Simulation summary

Calculations on the reaction SiCH3* + H* → CH4* + Si* on Mo/Si-terminated tetragonal MoSi2(110) with harmonic transition-state theory on optB88-vdW//rev-vdW-DF2 (remark: the same calculation in rev-vdW-DF2 missed its lab check on barriers) yield a log10 of the site-normalized forward rate constant in s⁻¹ at unit coverages, 200 °C of -11.5, a log10 of the site-normalized forward rate constant in s⁻¹ at unit coverages, 300 °C of -7.3, a log10 of the site-normalized forward rate constant in s⁻¹ at unit coverages, 400 °C of -4.4 and a 300 °C reverse rate constant per site at unit coverages, log10(k/s⁻¹) of -6.9.
Calculations on cleavage of SiH₂I₂* into SiH₂I* + I* on a Mo₃Si(110) slab terminated by Si and pre-covered by 3.7 PF₃ per nm² (1.35 nm² cell) with harmonic transition-state theory on optB88-vdW//rev-vdW-DF2 (remark: the same calculation in rev-vdW-DF2 missed its lab check on clean surfaces' barriers; the layer rearranges into a higher form than its reference, and a lower one may exist; only an estimate, as no saddle converged) yield a log10 of the forward rate constant in s⁻¹ at 200 °C of 11.8, a log10 of the forward rate constant in s⁻¹ at 300 °C of 11.9, a log10 of the forward rate constant in s⁻¹ at 400 °C of 11.9, a 300 °C reverse rate constant per site at unit coverages, log10(k/s⁻¹) of 6.8 and a log10 of the reactive sticking coefficient at 300 °C, neglecting site blocking by the layer of 0.0.
Calculations on H abstraction from one dmpd ligand, Ru(dmpd)2* → Ru(CH₃C(CH₂)CHC(CH₂)CH₂)(dmpd)* + H*, on CO-covered Ru(10-15) (5.9 nm⁻²) (1.69 nm² cell, dmpd: 2,4-dimethylpentadienyl) with harmonic transition-state theory on r2SCAN+rVV10//rev-vdW-DF2 (remark: the same calculation in rev-vdW-DF2 missed its lab check on clean surfaces' barriers; may be too fast, as any rise to the separated fragments isn't counted) yield a log10 of the forward rate constant in s⁻¹ at 200 °C of 10.6, a log10 of the forward rate constant in s⁻¹ at 300 °C of 11.0 and a log10 of the forward rate constant in s⁻¹ at 400 °C of 11.3.
Calculations on the reaction Ni(CH2CHCH)(Cp)* → Ni(Cp)* + CH2CHCH* on Al-terminated NiAl(100) with harmonic transition-state theory on optB88-vdW//rev-vdW-DF2 (remark: the same calculation in rev-vdW-DF2 missed its lab check on barriers; an earlier saddle may be higher) yield a log10 of the forward rate constant in s⁻¹ at 200 °C of 12.1, a log10 of the forward rate constant in s⁻¹ at 300 °C of 12.4, a log10 of the forward rate constant in s⁻¹ at 400 °C of 12.6 and a 300 °C reverse rate constant per site at unit coverages, log10(k/s⁻¹) of 3.7.
Calculations on the reaction Ni(dmap)2* → Ni(dmap)* + dmap* on Ni/Si-terminated NiSi(111) precovered with 2.6 Si per nm² (1.54 nm² cell, dmap: 1-dimethylamino-2-propoxide) with harmonic transition-state theory on rev-vdW-DF2 (remark: this method missed its lab check on clean surfaces' barriers; the path may rise further; only an estimate, as no saddle converged; may be too fast, as any rise to the separated fragments isn't counted) yield a log10 of the forward rate constant in s⁻¹ at 200 °C of 10.7, a log10 of the forward rate constant in s⁻¹ at 300 °C of 10.9, a log10 of the forward rate constant in s⁻¹ at 400 °C of 11.1 and a log10 of the reactive sticking coefficient at 300 °C of 0.0.
Calculations on CoH(PF₃)₄* + H* -> Co(PF₃)₄* + H₂* on Co/Si-terminated CoSi₂ (110) with harmonic transition-state theory on optB88-vdW//rev-vdW-DF2 (remark: the same calculation in rev-vdW-DF2 missed its lab check on barriers) yield a log10 of the site-normalized forward rate constant in s⁻¹ at unit coverages, 200 °C of 7.4, a log10 of the site-normalized forward rate constant in s⁻¹ at unit coverages, 300 °C of 8.5, a log10 of the site-normalized forward rate constant in s⁻¹ at unit coverages, 400 °C of 9.3 and a 300 °C reverse rate constant per site at unit coverages, log10(k/s⁻¹) of 11.9.
Calculations on the reaction Al(N(CH3)2)3* + ZrCp2Cl2* → Al(N(CH3)2)3Cl* + ZrCp2Cl* on Al-terminated D023-ZrAl3(110) with harmonic transition-state theory on r2SCAN+rVV10//rev-vdW-DF2 (remark: the same calculation in rev-vdW-DF2 missed its lab check on barriers) yield a log10 of the site-normalized forward rate constant in s⁻¹ at unit coverages, 200 °C of -1.5, a log10 of the site-normalized forward rate constant in s⁻¹ at unit coverages, 300 °C of 0.9, a log10 of the site-normalized forward rate constant in s⁻¹ at unit coverages, 400 °C of 2.6 and a 300 °C reverse rate constant per site at unit coverages, log10(k/s⁻¹) of 1.8.
With harmonic transition-state theory on rev-vdW-DF2, we obtain for Ni(CH₂CHCH₂)₂(a) → Ni(CH₂CHCH₂)(a) + CH₂CHCH₂(a) at the Al-terminated Ni₂Al₃(10-11) surface (remark: this method missed its lab check on barriers) a log10 of the forward rate constant in s⁻¹ at 200 °C of 10.1, a log10 of the forward rate constant in s⁻¹ at 300 °C of 10.5, a log10 of the forward rate constant in s⁻¹ at 400 °C of 10.8, a 300 °C reverse rate constant per site at unit coverages, log10(k/s⁻¹) of 3.2 and a log10 of the reactive sticking coefficient at 300 °C of 0.0.
With harmonic transition-state theory on RPBE//rev-vdW-DF2, we obtain for IrO(acac)(a) → IrO(a) + acac(a) on iridium(100) (acac: acetylacetonate) (remark: the barrier may be too low, as DFT didn't follow the whole path) a log10 of the forward rate constant in s⁻¹ at 200 °C of 3.2, a log10 of the forward rate constant in s⁻¹ at 300 °C of 5.0, a log10 of the forward rate constant in s⁻¹ at 400 °C of 6.3 and a 300 °C reverse rate constant per site at unit coverages, log10(k/s⁻¹) of -7.9.
With harmonic transition-state theory on rev-vdW-DF2, we obtain for SiH₄* → SiH₃* + H* on Cl-precovered, Si-terminated NiSi₂(111) (7.8 Cl/nm²) (1.15 nm² cell) (remark: this method missed its lab check on clean surfaces' barriers; the surface itself rearranges; the layer rearranges into a higher form than its reference, and a lower one may exist) a log10 of the forward rate constant in s⁻¹ at 200 °C of -7.6, a log10 of the forward rate constant in s⁻¹ at 300 °C of -4.4, a log10 of the forward rate constant in s⁻¹ at 400 °C of -2.1, a 300 °C reverse rate constant per site at unit coverages, log10(k/s⁻¹) of 7.1 and a log10 of the reactive sticking coefficient at 300 °C, neglecting site blocking by the layer of -16.6.
With harmonic transition-state theory on r2SCAN+rVV10//rev-vdW-DF2, we obtain for the reaction HI* → H* + I* on Mo(110) precovered with 2.3 acac per nm² (1.75 nm² cell, acac: acetylacetonate) (remark: the same calculation in rev-vdW-DF2 missed its lab check on clean surfaces' barriers; the layer has a lower arrangement that the search missed; the saddle is mainly another motion than the bond's breaking) a log10 of the forward rate constant in s⁻¹ at 200 °C of 9.2, a log10 of the forward rate constant in s⁻¹ at 300 °C of 9.8 and a log10 of the forward rate constant in s⁻¹ at 400 °C of 10.3.
With harmonic transition-state theory on RPBE//rev-vdW-DF2, we obtain for the reaction Hf(CH3)Cp2* → Hf(CH3)(Cp)* + (Cp)* on Hf/N-terminated HfN(100) a log10 of the forward rate constant in s⁻¹ at 200 °C of 7.1, a log10 of the forward rate constant in s⁻¹ at 300 °C of 8.3, a log10 of the forward rate constant in s⁻¹ at 400 °C of 9.1 and a 300 °C reverse rate constant per site at unit coverages, log10(k/s⁻¹) of -2.0.
Calculations on the reaction Cu(P(CH3)3)(acac)* + H* → Cu(P(CH3)3)* + Hacac* on Al/Cu-terminated η2-CuAl(001) (axes b < c < a) (Hacac: acetylacetone (enol), acac: acetylacetonate) with harmonic transition-state theory on optB88-vdW//rev-vdW-DF2 (remark: the same calculation in rev-vdW-DF2 missed its lab check on barriers; the path's real top is probably higher; only an estimate, as no saddle converged) yield a log10 of the site-normalized forward rate constant in s⁻¹ at unit coverages, 200 °C of -4.2, a log10 of the site-normalized forward rate constant in s⁻¹ at unit coverages, 300 °C of -1.2, a log10 of the site-normalized forward rate constant in s⁻¹ at unit coverages, 400 °C of 0.9 and a 300 °C reverse rate constant per site at unit coverages, log10(k/s⁻¹) of -1.0.
Calculations on the reaction ScCl3* + SiCl3* → ScCl2* + SiCl4* on Sc/Si-terminated ScSi(010) (axes c < a < b) with harmonic transition-state theory on r2SCAN+rVV10//rev-vdW-DF2 (remark: the same calculation in rev-vdW-DF2 missed its lab check on barriers; only an estimate, as no saddle converged; a reactant or product has no intact minimum; further bonds break past the saddle) yield a log10 of the site-normalized forward rate constant in s⁻¹ at unit coverages, 200 °C of -31.7, a log10 of the site-normalized forward rate constant in s⁻¹ at unit coverages, 300 °C of -23.6 and a log10 of the site-normalized forward rate constant in s⁻¹ at unit coverages, 400 °C of -17.9.
With harmonic transition-state theory on rev-vdW-DF2, we obtain for the surface dissociation step HCHO* + * → CH₂* + O* on Al/Ru-terminated RuAl(110) (remark: this method missed its lab check on barriers) a log10 of the forward rate constant in s⁻¹ at 200 °C of 6.4, a log10 of the forward rate constant in s⁻¹ at 300 °C of 7.6, a log10 of the forward rate constant in s⁻¹ at 400 °C of 8.5, a 300 °C reverse rate constant per site at unit coverages, log10(k/s⁻¹) of 0.6 and a log10 of the reactive sticking coefficient at 300 °C of 0.0.
With harmonic transition-state theory on optB88-vdW//rev-vdW-DF2, we obtain for the reaction CHCCHO* → CHCCO* + H* on Rh(100) (remark: the same calculation in rev-vdW-DF2 missed its lab check on barriers) a log10 of the forward rate constant in s⁻¹ at 200 °C of 5.9, a log10 of the forward rate constant in s⁻¹ at 300 °C of 7.3, a log10 of the forward rate constant in s⁻¹ at 400 °C of 8.3, a 300 °C reverse rate constant per site at unit coverages, log10(k/s⁻¹) of 5.1 and a log10 of the reactive sticking coefficient at 300 °C of 0.0.